{"compound": "a-SiO2 with 4.1 surface OH sites per nm²", "system": "band of the O-H stretch of hydrogen-bonded OH bonded to Si (one mode per cell) at the reacting site after the step O-H* + SiPh(OMe)3 → O-SiPh(OMe)2* + MeOH, lateral cell size 1.5 nm²", "method": "rev-vdW-DF2", "remark": "not checked against measurements; one small patch, and a learned potential made the glass; the product may have lower forms", "out-of-plane IR intensity per cell [km/mol]": 210}
{"compound": "otherwise H-covered Si(001)-2×1", "system": "band of the Si-H stretch of SiH2 bonded to two Si (the lower in wavenumber of 2 such; one mode per cell) at the reacting site before the step Cl* + H* → HCl(g) (with both atoms from the first of two neighbouring top atoms that aren't dimerised (SiH-Cl and SiH-H); each site atom also has an outer H), 2.4 nm² cell", "method": "r2SCAN+rVV10", "remark": "not checked against measurements; this method's intensities are noisy on Si and Ge, and weak ones by twofold or more", "out-of-plane IR intensity per cell [km/mol]": 2.7}